DFT results

Task: estimate the r2SCAN meta-GGA result for AsNbO₄ (P1̄, #2).
Answer: elastic constant (C45) -1.1 GPa, elastic constant (C46) 2.1 GPa and elastic constant (C56) 1.6 GPa

Q: What does r2SCAN meta-GGA give for Ca3Ag6In5 (Immm)?
A: The reflectance (450 nm) is 60 %, the reflectance (550 nm) is 67 %, the reflectance (633 nm) is 65 % and the reflectance (650 nm) is 66 %.

Task: estimate the r2SCAN meta-GGA result for Ir₄Ti₄Zr₅ (I4/m, #87).
Answer: states at Fermi level with spin-orbit coupling 0.71 per eV per atom and cohesive energy with spin-orbit coupling 6.25 eV/atom

Task: estimate the r2SCAN meta-GGA result for Co₂Ni₃Ti₄ (C2/m, #12).
Answer: elastic constant (C44) 63.7 GPa, elastic constant (C55) 49.7 GPa, elastic constant (C66) 88.7 GPa, elastic constant (C15) 35.8 GPa, elastic constant (C25) -16.0 GPa and elastic constant (C35) -23.1 GPa

Q: What does r2SCAN meta-GGA give for Li₂PuS₆Zr₂ (C2/m, #12)?
A: The nearest neighbours (Li–S) is 2.58 Å, the nearest neighbours (Zr–S) is 2.58 Å and the nearest neighbours (Pu–S) is 2.75 Å.

Task: estimate the r2SCAN+U result for rhombohedral LaNiO₃.
Answer: field gradient Vzz (La) 5.42 ×10²¹ V/m², field gradient's asymmetry (La) 0.01, quadrupole coupling size (La) 27.0 MHz, highest NQR line (La) 5.78 MHz, field gradient Vzz (Ni) -0.34 ×10²¹ V/m² and field gradient's asymmetry (Ni) 0.00

Q: What does r2SCAN meta-GGA give for PtZn₅Zr₆ (Immm, #71)?
A: The magnetisation is 0.034 T and the spin polarisation at Fermi level is 2 %.

Q: What does r2SCAN+rVV10 give for CdRb₂SiTe₄ (I4̄2m, #121)?
A: The band centre from the valence band top (filled shells, Te 5s) is -10.15 eV, the electrons per atom (filled shells, Te 5p) is 4.7 and the band centre from the valence band top (filled shells, Te 5p) is -1.49 eV.

Task: estimate the r2SCAN meta-GGA result for Au₉Ga₂La₃ (Immm, #71).
Answer: absorption of a small sphere in water (400 to 700 nm) 23 μm²/μm³ and absorption of a small sphere in water (700 to 1350 nm) 4.2 μm²/μm³

Task: estimate the r2SCAN meta-GGA result for AsO₆Pt₂ (P4₂/mnm, #136).
Answer: plasma frequency 2.67 eV, rms Fermi velocity 4.21 ×10⁵ m/s, resistivity times mean free path 33.0 ×10⁻¹⁶ Ω m², lowest plasma frequency 1.35 eV, highest plasma frequency 3.13 eV and resistivity times mean free path along best axis 25.0 ×10⁻¹⁶ Ω m²

Q: What does r2SCAN meta-GGA give for F₃Lu (P3̄m1, #164)?
A: The r2SCAN gap without the coupling is 7.26 eV.

Q: What does r2SCAN meta-GGA give for the 193Ir Mössbauer spectrum of Ga₃IrTi₆ (P2₁/m, #11)?
A: The isomer shift against Ir metal (Ir) is 1.76 mm/s.

Task: estimate the r2SCAN+rVV10 result for Na₂Y(CO₃)₂(OH) (C2/c, #15).
Answer: theoretical least direct gap 5.44 eV

Task: estimate the r2SCAN meta-GGA result for AgCuIr (P4/nmm, #129).
Answer: formation energy 0.08 eV/atom

Q: What does r2SCAN meta-GGA give for Ga₃Mg₃Zr₂ (Pmmm, #47)?
A: The reflectance (450 nm) is 53 %, the reflectance (550 nm) is 54 %, the reflectance (633 nm) is 52 % and the reflectance (650 nm) is 51 %.

Q: What does r2SCAN meta-GGA give for BNNiY (P4/nmm, #129)?
A: The states at the Fermi level per eV per atom of its element (Y 4d) is 0.36, the states at the Fermi level per eV per atom of its element (Ni 3d) is 0.46, the states at the Fermi level per eV per atom of its element (B 2p) is 0.24 and the states at the Fermi level per eV per atom of its element (N 2p) is 0.12.